DFT results

An O atom (neighbours Ga at 1.84 Å (which has 3 O), Zn at 1.94 Å (4 O), Zn at 1.95 Å (4 O), Zn at 2.36 Å (5 O); 3.33 Å from the defect) at an O vacancy (charge 0; the missing O was bonded to 2 Ga and 3 Zn; nearest metals Zn at 1.7 Å, Ga at 1.7 Å, Ga at 2.3 Å, Zn at 2.4 Å and Zn at 2.5 Å) in amorphous InGaZnO4 of low density (5.53 g/cm³) was studied in LAK with a full core hole on r²SCAN geometries (remark: such values missed their lab check; a learned potential made the glass), where its O K-edge onset energy relative to that of the same atom in the defect-free cell equals -0.54 eV and its O K-edge XANES centroid shift (same atom, with defect minus without) equals 0.29 eV.